First-principles data

When LiCu₂VSe₃S (Cm) is calculated with r2SCAN, the calculated band gap is 0.94 eV.